ordered Hg0.5Cd1.5Ta2O7 (011) surface (Pmna, #53) by r2SCAN meta-GGA => γ_surf 1.37 J/m²